compound & case & method & remark & E$_{a}$ (from the adsorbed state) [eV] & relative energy of the TS (separated reactants = 0) [eV] & E(TS) − E(adsorbed products) [eV] \\
\hline
α-cristobalite SiO$_{2}$(101) at a hydroxyl coverage of 4.9 nm⁻² (one OH per silanol Si) & reaction Zn-O-H* + AlMe3 → Zn-O-AlMe2* + CH4 (next cycle's ligand exchange; following O-H* + ZnMe2 → O-ZnMe* + CH4 and then O-ZnMe* + H2O → O-Zn(OH)* + CH4; the grafted Zn is bonded to one O and one OH of the surface), simulation cell of area 1.63 nm² & r2SCAN+rVV10 & this method missed its lab check on barriers & 1.15 & -0.75 & 1.32 \\